Computed values

Task: estimate the DFT-PBE result for cubic BaTiO3 (Pm-3m).
Answer: incompressibility 164 GPa
Experiment gives BaTiO3 (Pm-3m) a bulk modulus of 200 GPa (cubic perovskite).

Q: What does PET-OMat-S (machine-learned potential) give for Ga2AlP2As (Imm2)?
A: The incompressibility is 72 GPa.

Task: estimate the DFT-PBEsol result for In2GaAlO4 (P-3m1) (remark: doubtful: the k-mesh, or the interpolation on it, may be too coarse).
Answer: incompressibility 153 GPa

Q: What does DFT-PBE give for Mo (Im-3m)?
A: The incompressibility is 260 GPa.
In experiments on it, the bulk modulus is 261.2 GPa.